Calculations on a slab model of the (010) surface of Cu$_2$Ag$_2$TeO$_6$ (thickness ≈ 9 Å, indices referred to the ordered cell, Cr substituted for the outermost Cu) with r²SCAN yield a work function φ of 4.0 eV.
Calculations on the (10$\bar{1}$0) facet of BiInCs$_2$I$_6$ (space group R$\bar{3}$, no. 148) (7.7 Å slab) with LDA yield an IP of 5.8 eV.
Calculations on the neutral O interstitial in CdMgSSe (space group Cm, no. 8) (36-atom supercell) with HSE yield a calculated maximum gap around the Fermi energy of 2.635 eV and a calculated energy gap between occupied and unoccupied states of 2.635 eV.
Calculations on a neutral Ge monovacancy in zinc germanium nitride (space group R3m, no. 160) (28-atom supercell) with optB88-vdW (remark: doubtful: the moment doesn't fit the electron count, so bands are partly filled on this k-mesh) yield a total spin moment m$_s$ of the cell of 1.778 Bohr magnetons and a max. atomic spin moment m$_s$ of 0.730 Bohr magnetons.
With r²SCAN+D3(BJ), we obtain for Cl substituting for S (site 3 of 4) in HfZrS2Se2 (space group P3m1) (1 in 12) a lattice parameter a of 3.703 Å, a unit-cell parameter c of 24.19 Å, an avg. dopant–NN distance (3 neighbors) of 2.720 Å and a relative change in volume per atom of -0.013 %.
With HSE, we obtain for a Sn atom occupying an In lattice site in InZn$_2$Mg$_5$ (space group Fmmm, no. 69) (site fraction 1/4) a substitutional energy of -0.1 eV.
Calculations on the (010) facet of CoFe$_3$Mn (space group Cm, no. 8) (5.9 Å slab) with r²SCAN yield a DOS within ~0.2 eV of E$_F$ of 0.774 states/eV per atom, a degree of spin polarisation around E$_F$ of -64.42 % and a max. atomic spin moment m$_s$ of 3.888 Bohr magnetons.
With HISS, we obtain for the (11$\bar{2}$0) facet of K$_5$RbP$_2$ (space group P3m1, no. 156) (14.1 Å slab) a calculated band-gap energy of 0.5 eV.